Calculated properties

Crystal, Space group, Case, Theory, Result
Al2SrS4, Cccm, -, "an estimate of Ce³⁺'s light (r2SCAN+U ΔSCF and a learned potential's force constants, scaled to measurement)", estimated energy of Ce³⁺'s 5d-4f emission 3.13 eV
Rh6ZnAl5, Immm, -, r²SCAN, magnetic moment 0.0 μB/atom
Ge2Nb9S6, P-62m, (22-41) facet, GGA-PBEsol, surface energy 1.3 J/m2
Na4Mg3CdH12, P-1, -, r²SCAN, shear modulus 28 GPa; Young's modulus 69 GPa
Zn3IO6, R3, -, r²SCAN, formation energy -1.1 eV/atom
Zn2Mo2C, P-3m1, -, r2SCAN+rVV10, shear modulus 85 GPa; Young's modulus 217 GPa
Be2ZnO3, Cmc2_1, -, HSE, calculated band gap 5.7 eV
Cd15Zn16HfSiTe31, Cm, -, r²SCAN, magnetic moment 0.0 μB/atom
Hf2N2Po, C2/c, -, HSEsol, magnetic moment 0.0 μB/atom
Ag2ZnSiS4, Pc, -, G₀W₀@r2SCAN (with r2SCAN's spin-orbit coupling added), calculated least direct gap by G0W0 with spin-orbit coupling 3.19 eV; calculated excess of the least direct gap over the band gap by G0W0 with spin-orbit coupling 0.10 eV
ZnCu16Gd7O32, P2, -, r²SCAN, shear modulus 58 GPa; Young's modulus 155 GPa
Sm2Pr3Ge3, P4/m, (1 1 0) facet, r²SCAN, surface energy 1.0 J/m2